Calculations on an O atom (neighbours Zn at 1.94 Å (which has 5 O), Zn at 2.01 Å (4 O), In at 2.13 Å (5 O), Zn at 2.14 Å (4 O); 2.44 Å from the defect) at interstitial H (charge -1; as H on metal; nearest metals Zn at 1.6 Å, Zn at 1.7 Å, Ga at 2.7 Å, In at 2.9 Å and In at 3.3 Å) in non-crystalline InGaZnO₄ formed by cooling at 3 kelvin per picosecond with r²SCAN ΔSCF (remark: not checked against measurements; a learned potential made the glass; usually not the lowest form at this charge; without the cell's charged background, about 0.2 eV higher per unit of positive charge) yield an O 1s chemical shift in binding energy, referenced to the average of all O sites in the defect-free film of -0.78 eV.